Simulation summary

Mn_3 on clean GaAs(110), lowest-energy isomer identified, without surface reaction | rev-vdW-DF2 (remark: the same calculation in r2SCAN+rVV10 missed its lab check; an atom lies within the surface; includes a change of depth between the clusters; rests on an intact structure that is metastable against reacting with the surface) | energy to remove one atom from the cluster as an isolated adatom 0.45 eV